Simulation summary

Compound; Space group; System; Method; Remark; Result
triclinic La4Zr3O12; P1, No. 1; O monovacancy, Wyckoff site 1a, x = 0.66, y = 0.49, z = 0.18; r2SCAN with HSE06 band edges; -; "(+1/+2) thermodynamic transition level above the valence band edge 4.04 eV; (+1/+2) thermodynamic transition level below the conduction band edge 1.43 eV; (0/+1) thermodynamic transition level above the valence band edge 4.36 eV; (0/+1) thermodynamic transition level below the conduction band edge 1.11 eV; (−1/0) thermodynamic transition level above the valence band edge 4.62 eV; (−1/0) thermodynamic transition level below the conduction band edge 0.86 eV"
MgZn3O4; Pmn21; interstitial H; r2SCAN with HSE06 band edges; -; "(0/+1) thermodynamic transition level above the valence band edge 3.15 eV; (0/+1) thermodynamic transition level below the conduction band edge 0.06 eV"
orthorhombic BiScO4; Cmmm, No. 65; Sc monovacancy; hybrid DFT (HSE06); -; "(+1/+3) thermodynamic transition level above the valence band edge 0.88 eV; (+1/+3) thermodynamic transition level below the conduction band edge 0.87 eV; (−3/−1) thermodynamic transition level above the valence band edge 1.56 eV; (−3/−1) thermodynamic transition level below the conduction band edge 0.19 eV"
trigonal Cu2InGaO4; P-3m1, No. 164; Mg incorporated on the Cu sublattice; r2SCAN with HSE06 band edges; -; "(0/+1) thermodynamic transition level above the valence band edge 1.79 eV; (0/+1) thermodynamic transition level below the conduction band edge 0.08 eV"
β-Si3N4; P63/m; interstitial C; r2SCAN with HSE06 band edges; -; "(+3/+4) thermodynamic transition level above the valence band edge 0.12 eV; (+3/+4) thermodynamic transition level below the conduction band edge 5.65 eV; (+2/+3) thermodynamic transition level above the valence band edge 0.48 eV; (+2/+3) thermodynamic transition level below the conduction band edge 5.29 eV; (+1/+2) thermodynamic transition level above the valence band edge 0.88 eV; (+1/+2) thermodynamic transition level below the conduction band edge 4.89 eV"
tetragonal Cs3ZnH5; I4/mcm, No. 140; H self-interstitial; hybrid DFT (HSE06); -; "(−1/+1) thermodynamic transition level above the valence band edge 2.40 eV; (−1/+1) thermodynamic transition level below the conduction band edge 1.31 eV"
AgIn5S8; F-43m; Pr on Ag's site; r2SCAN with HSE06 band edges; "further charges may be stable; 4f levels left out"; "(+1/+2) thermodynamic transition level above the valence band edge 0.90 eV; (+1/+2) thermodynamic transition level below the conduction band edge 0.05 eV; (0/+1) thermodynamic transition level above the valence band edge 0.94 eV; (0/+1) thermodynamic transition level below the conduction band edge 0.01 eV"
monoclinic GeSi2As3; C2/m, No. 12; O incorporated on the As sublattice, on the 4i (0.33, 0, 0.33) site; r2SCAN+rVV10 with HSE06 band edges; -; "(−1/+1) thermodynamic transition level above the valence band edge 0.23 eV; (−1/+1) thermodynamic transition level below the conduction band edge 1.02 eV"
hexagonal LiMg4Os2H13; P63/mmc, No. 194; Os on the Mg site, crystallographic site 4e, x/a = 0, y/b = 0, z/c = 0.15; r2SCAN with HSE06 band edges; further charges may be stable; "(+3/+4) thermodynamic transition level above the valence band edge 1.06 eV; (+3/+4) thermodynamic transition level below the conduction band edge 3.53 eV; (+2/+3) thermodynamic transition level above the valence band edge 1.57 eV; (+2/+3) thermodynamic transition level below the conduction band edge 3.02 eV; (+1/+2) thermodynamic transition level above the valence band edge 1.72 eV; (+1/+2) thermodynamic transition level below the conduction band edge 2.87 eV"
Ba6SrZr(BO3)6; R-3; La on Sr's site; r2SCAN with HSE06 band edges; further charges may be stable; "(0/+1) thermodynamic transition level above the valence band edge 4.46 eV; (0/+1) thermodynamic transition level below the conduction band edge 1.42 eV"
tetragonal CaAu2O4; I41/a, No. 88; Cl incorporated on the O sublattice; r2SCAN with HSE06 band edges; -; "(0/+1) thermodynamic transition level above the valence band edge 2.50 eV; (0/+1) thermodynamic transition level below the conduction band edge 0.85 eV; (−1/0) thermodynamic transition level above the valence band edge 2.89 eV; (−1/0) thermodynamic transition level below the conduction band edge 0.46 eV"
cuspidine-type Pr4Ga2O9; -; Ga self-interstitial; hybrid DFT (HSE06); 4f levels left out; "(+1/+3) thermodynamic transition level above the valence band edge 2.82 eV; (+1/+3) thermodynamic transition level below the conduction band edge 2.34 eV"
monoclinic InGa7N8; Cm, No. 8; N on the Ga site, Wyckoff site 4b, x = 0.34, y = 0.25, z = 0.17; r2SCAN with HSE06 band edges; further charges may be stable; "(+1/+2) thermodynamic transition level above the valence band edge 0.98 eV; (+1/+2) thermodynamic transition level below the conduction band edge 1.71 eV; (0/+1) thermodynamic transition level above the valence band edge 1.17 eV; (0/+1) thermodynamic transition level below the conduction band edge 1.52 eV; (−1/0) thermodynamic transition level above the valence band edge 2.08 eV; (−1/0) thermodynamic transition level below the conduction band edge 0.61 eV"
CaAgScS3; P21/m; Zr on Sc's site; r2SCAN with HSE06 band edges; -; "(0/+1) thermodynamic transition level above the valence band edge 1.54 eV; (0/+1) thermodynamic transition level below the conduction band edge 0.02 eV"
monoclinic NbS3; P21/c, No. 14; N incorporated on the S sublattice, crystallographic site 4e, x/a = 0.13, y/b = 0.07, z/c = 0.92; hybrid DFT (HSE06); -; "(0/+1) thermodynamic transition level above the valence band edge 0.32 eV; (0/+1) thermodynamic transition level below the conduction band edge 0.78 eV; (−1/0) thermodynamic transition level above the valence band edge 0.88 eV; (−1/0) thermodynamic transition level below the conduction band edge 0.22 eV"
β-Ga2O3; C2/m; Fe on Ga's site next to Sn on Ga's site; hybrid DFT (HSE06); -; "(0/+1) thermodynamic transition level above the valence band edge 3.36 eV; (0/+1) thermodynamic transition level below the conduction band edge 0.82 eV"